H-passivated Si(100)-2×1 surface made up of H–Si–Si–H dimers, band of the symmetric C-H stretch of CH3 bonded to N (one mode per cell) at the reacting site after the step Si-H* + Hf(NEtMe)4 → Si-NEtMe* + HfH(NEtMe)3, 1.2 nm² surface cell / PBEsol (remark: not checked against measurements; the product may have lower forms) / infrared intensity (per cell, field normal to the surface): 20 km/mol
amorphous SiO2 surface carrying 4.1 × 10¹⁴ OH/cm², band of the O-H stretch of hydrogen-bonded OH bonded to Si (the highest in wavenumber of 3 such; one mode per cell) at the reacting site after the step O-H* + SiMe2(NMe2)2 → O-SiMe(NMe2)2* + CH4, 1.5 nm² surface cell / r2SCAN+rVV10 (remark: not checked against measurements; one small patch, and a learned potential made the glass; the product may have lower forms) / infrared intensity (per cell, field normal to the surface): 17 km/mol